Computed values

Crystal & Symmetry & System & Functional & Result \\
\hline
Sc4AsS4 & C2/m & - & HSEsol & average DOS within approximately ±0.2 eV of the Fermi level 0.201 states/eV per atom \\
MnCo4Al5 & P4/mmm & - & SevenNet-0 (machine-learned potential) & elastic tensor component C$_{44}$ 111.7 GPa; Voigt-Reuss-Hill Poisson ratio ν$_{VRH}$ 0.317; isotropic aggregate V$_{P}$ 6.901 km s⁻¹; isotropic aggregate V$_{S}$ 3.573 km s⁻¹; Debye temperature from elastic constants 521.4 K \\
Hg$_{2}$GeSiP$_{4}$ & I$\bar{4}$ & - & r2SCAN & average volume per atom 21.8 Å³ per atom \\
MnFe$_{11}$Ir$_{4}$ & Pm$\bar{3}$m & -1.6% biaxial strain in the (001) plane & PET-OMat-S (machine-learned potential) & E$_{strain}$ 4.656 meV/atom; mean in-plane stress σ$_{∥}$ (positive = tensile) -3.633 GPa \\